First-principles data

When KNdTe₄ (space group P4/nbm) is calculated with GGA-PBE, the calculated density is 5.30 g/cm3 and the E_hull (compound itself excluded from the hull) is 9 meV/atom.

When trigonal K₂SiH₆ is calculated with GGA-PBE, the mean atomic volume is 12.9 Å³ per atom.

When Li₄OsO₆ (space group C2/m) is calculated with GGA-PBE, the magnetic moment per atom is 0.00 μ_B/atom.

We ran r²SCAN on YOI (space group P4/nmm) and found that its formation energy from the elements is -3.01 eV/atom.

We ran GGA-PBE on K2CuVSe4 (space group Fddd) (no spin) and found that its calculated band-gap energy is 0.97 eV.

We ran HSEsol on LaSeCl (space group P63/mmc) and found that its formation energy from the elements is -2.28 eV/atom.

When ordered HgTe₀.₅Se₀.₅ (space group R3m) is calculated with r2SCAN+rVV10, the formation energy from the elements is -0.18 eV/atom.

When MgSO₄ (space group I4̄) is calculated with r²SCAN, the magnetic moment per atom is 0.00 μ_B/atom.

We ran r2SCAN+U on MnCr₂VO₈ (space group Imm2) and found that its mean atomic volume is 9.6 Å³ per atom.

When Cs₂NaTaS₄ (space group Fddd) is calculated with HSE, the calculated band-gap energy is 3.81 eV.

When Co₆RhPt (space group P6̄m2) is calculated with r²SCAN, the formation energy from the elements is -0.05 eV/atom.

We ran r2SCAN+U on NiFeF₆ (space group P2₁/c) and found that its highest magnetic moment on any atom is 4.06 μB, its net magnetization is 0.00 T and its E(lowest non-FM order) − E(FM) is -14 meV per magnetic atom.

We ran r2SCAN with independent particles and HSE06's gap, at 589 nm on ZrSnCl6 (space group P-31c) (gap: HSE06, wavelength: 589, thickness: 500) and found that its refractive index at 589 nm (for photon energies below the direct gap) is 2.05 and its optical birefringence at λ = 589 nm (provided ħω is below the direct bandgap) is 0.216.

We ran r2SCANh on ThSn₂O₆ (space group C2/m) and found that its magnetic moment per atom is 0.00 μ_B/atom.

When Ba₃Mn₄Pb₂Bi₂ (space group I4/mmm) is calculated with r²SCAN, the mean atomic volume is 31.4 Å³ per atom.

When Ba₂LuPuO₆ (space group C2/m) is calculated with r²SCAN, the calculated density is 8.25 g/cm3, the E_hull (compound itself excluded from the hull) is -75 meV/atom and the cohesive energy (E_coh) is 6.25 eV/atom.

We ran r²SCAN on Cs₄MnS₄ (space group P2/m) and found that its highest magnetic moment on any atom is 4.08 μB, its net magnetization is 0.00 T and its E(lowest non-FM order) − E(FM) is -182 meV per magnetic atom.

We ran r²SCAN on Rb₂AgHgF₆ (space group I4/m) and found that its calculated band-gap energy is 0.70 eV.

When AuCu3-type UAl₃ is calculated with GGA-PBE, the highest magnetic moment on any atom is 2.04 μB, the net magnetization is 0.00 T, the absolute DOS spin polarization at EF is 0.0 % and the E(lowest non-FM order) − E(FM) is -86 meV per magnetic atom.

We ran r²SCAN on FeMoI₅ (space group Cmme) and found that its calculated density is 4.48 g/cm3, its E_hull (compound itself excluded from the hull) is 14 meV/atom and its cohesive energy (E_coh) is 2.75 eV/atom.

We ran r²SCAN on ScAlSi (space group Cmcm) and found that its mean atomic volume is 17.4 Å³ per atom.

When HgRh₂SnSe₄ (space group P2/m) is calculated with r²SCAN, the shear elastic modulus is 21 GPa and the E-modulus is 56 GPa.

We ran r²SCAN on Mg₃B₂ (space group P6₃/mmc) and found that its formation energy from the elements is -0.09 eV/atom.

When ZrBr₂ (space group R3m) is calculated with r2SCAN+rVV10, the calculated density is 5.59 g/cm3, the E_hull (compound itself excluded from the hull) is -64 meV/atom and the cohesive energy (E_coh) is 4.50 eV/atom. In experiments on ZrBr2 (phase not stated), the density is 5 g/cm³.

When La₂Tb₃Mg₃ (space group Pn3̄m) is calculated with GGA-PBE, the formation energy from the elements is -0.02 eV/atom.

When Ta₂Ir (space group P6₃/mmc) is calculated with r²SCAN, the calculated density is 18.19 g/cm3, the E_hull (compound itself excluded from the hull) is 244 meV/atom, the cohesive energy (E_coh) is 8.01 eV/atom and the D(EF) is 0.73 per eV per atom.

We ran r²SCAN on Li₂NiCrO₄ (space group Imma) and found that its mean atomic volume is 8.5 Å³ per atom.

We ran r2SCAN+rVV10 on Cu₃PTe₄ (space group I4̄2m) and found that its magnetic moment per atom is 0.00 μ_B/atom.

When AlOBr (space group Pca2₁) is calculated with HSE, the calculated band-gap energy is 4.26 eV.

When Sc₂OsPt (space group Fm3̄m) is calculated with r²SCAN, the mean atomic volume is 16.9 Å³ per atom.

We ran r2SCAN+rVV10 on NaAg₃Te₂ (space group P321) and found that its magnetic moment per atom is 0.00 μ_B/atom.

We ran r²SCAN on Mn₂Rh₃As (space group P3̄m1) and found that its calculated density is 9.74 g/cm3, its E_hull (compound itself excluded from the hull) is 31 meV/atom, its cohesive energy (E_coh) is 4.74 eV/atom and its D(EF) is 0.29 per eV per atom.